| formula | space group | system | theory | remark | result | experiment |
|---|---|---|---|---|---|---|
| LaPo (lanthanum polonide) | Fm-3m | - | r²SCAN | - | density of states within about 0.4 eV of the Fermi energy 0.739 states/eV per atom | - |
| Pd13Ag3 | Amm2 | neutral Pd vacancy (V_Pd) (site 4 of 7), 32 atoms per supercell | PBEsol | - | density of states within about 0.4 eV of the Fermi energy 1.331 states/eV per atom | - |
| HfZrVTeSe5 | P1 | - | rVV10 | - | cell volume per atom 25 A^3/atom | - |
| Ta2W9Mo | P-3m1 | (10-10) surface, 7.8 Å film | PBEsol | - | electron work function 4.4 eV | - |
| Hf3S5Te | P31m | neutral Hf vacancy (V_Hf), 54 atoms per supercell | optB86b-vdW | doubtful: the moment doesn't fit the electron count, so bands are partly filled on this k-mesh | M_tot per cell 1.187 μ_B; largest single-site spin moment (m_max) 0.432 μ_B | - |
| TiSiO4 | P63mc | - | HSE06 | - | theoretical band-gap energy 5.9 eV | - |
| Sc6Ir5 | Immm | - | MACE-MPA-0 (machine-learned potential) | - | cell volume per atom 18 A^3/atom | - |
| Sc4SiTe3 | P2/c | neutral Sc on the Te site (Sc_Te) (site 2 of 3), 32-atom supercell, referenced to the pure elements | r²SCAN | - | formation energy 5.1 eV | - |
| PbTi3O7 | P21/m | Sb substituting for Ti (site 3 of 3), 1 in 12 | HSE06 | - | theoretical largest E_g near the Fermi energy 2.573 eV; theoretical HOMO-LUMO energy gap ΔE_HL 0.628 eV; M_tot per cell 1 μ_B; largest single-site spin moment (m_max) 0.298 μ_B | - |
| TiTa6W5 | Immm | (001) surface, 6.8 Å film | PET-OMat-S (machine-learned potential) | - | surface formation energy 2.7 J m-2 | - |
| MoCr8 | I4/mmm | (101) surface, d_slab = 8.1 Å | PBEsol | - | surface formation energy 3.7 J m-2 | - |
| B5N2PAs2 | Cm | neutral B vacancy (V_B) (site 4 of 5), 30-atom supercell, referenced to the pure elements | HSE06 | doubtful: it includes the strain energy of another functional's geometry | formation energy 1.0 eV | - |
| YScSe2 | R3m | (11-20) surface, 7.6 Å film | BEEF-vdW | - | electron work function 3.4 eV | - |
| chalcopyrite copper gallium ditelluride | I-42d | Sn substitutional on Cu (Sn_Cu), site fraction 1/8 | HSE06 | - | theoretical largest E_g near the Fermi energy 0.622 eV; theoretical HOMO-LUMO energy gap ΔE_HL 0.000 eV | undoped CuGaTe2 (chalcopyrite, I-42d): band gap 1.23 eV |
| MgTiF6 (magnesium fluorotitanate) | R-3 | Zr substitutional on Ti (Zr_Ti), site fraction 1/4 | r²SCAN | doubtful: the cells may differ in a second way, such as a distortion that only some of them made, so their differences needn't come from the stated change | relative change in volume per atom -0.343 % | - |
| Ti2TaRu3 | Cmmm | (010) surface, d_slab = 13.0 Å | r²SCAN | - | electron work function 4.6 eV | - |
| KMg2Cd2As3 | R-3m | (11-20) surface, 4.4 Å film | SOGGA | - | theoretical minimum direct energy gap 1.339 eV | - |
| WMoSTe3 | Cm | V substituting for W, 1 in 4 | HSE06 | doubtful | M_tot per cell 1 μ_B; largest single-site spin moment (m_max) 0.922 μ_B | - |
| HfRhAs | Pnma | (010) surface, d_slab = 7.8 Å | AM05 | - | density of states within about 0.2 eV of the Fermi energy 0.529 states/eV per atom | - |
| FeGa | R-3m | Bi substituting for Ga (site 1 of 3), 1 in 13 | PBEsol | - | density of states within about 0.4 eV of the Fermi energy 0.791 states/eV per atom; spin polarization near E_F -45.83 %; M_tot per cell 23.2 μ_B; largest single-site spin moment (m_max) 2.240 μ_B | - |
| Ru5Sn7 | I4mm | - | LDA | doubtful: it includes the strain energy of another functional's geometry | E_f -0.1 eV atom⁻¹ | - |
| CaWO4 (calcium wolframate) | I4_1/a | - | DD-RSH-CAM | - | theoretical largest E_g near the Fermi energy 7.597 eV; theoretical HOMO-LUMO energy gap ΔE_HL 7.597 eV | - |
| Pb3SSe2 | C2/m | - | PET-MAD-S 1.6 (machine-learned potential) | - | cell volume per atom 29 A^3/atom | - |
| Ti5AgAl4 | P4/mmm | neutral Ag vacancy (V_Ag), 40-atom supercell, referenced to the pure elements | PBEsol | - | formation energy 1.8 eV | - |
| Ag6InSb | Pmm2 | neutral Ag on the In site (Ag_In), 32 atoms per supercell | OFR2 | - | density of states within about 0.4 eV of the Fermi energy 0.284 states/eV per atom | - |
| CuIn2AsTe2 | I-4m2 | neutral As vacancy, 30-atom cell, from the pure elements | r²SCAN | - | formation energy 2.7 eV | - |
| Ni6Ge2Si | P-62m | (10-10) surface, d_slab = 5.6 Å | HSE06 | - | theoretical band-gap energy 0.0 eV | - |
| Mg3Sc4Rh | P4/mmm | (110) surface, d_slab = 11.5 Å | PBEsol | - | surface formation energy 1.2 J m-2 | - |
| Mg2Cd3Te5 | I-4m2 | (100) surface, d_slab = 9.2 Å | r²SCAN | - | ionization potential 5.8 eV | - |
| CSi7 | P-4m2 | B substitutional on Si (B_Si) (site 2 of 4), site fraction 1/28 | r²SCAN | - | energy of substitution 1.6 eV | - |
| Ba4N2FBr | R-3m | C substitutional on N (C_N), site fraction 1/8 | MACE-MPA-0 (machine-learned potential) | - | energy of substitution 2.9 eV | - |
| W4AlIn3O16 | P-1 | - | PBEsol | - | theoretical band-gap energy 0.0 eV | - |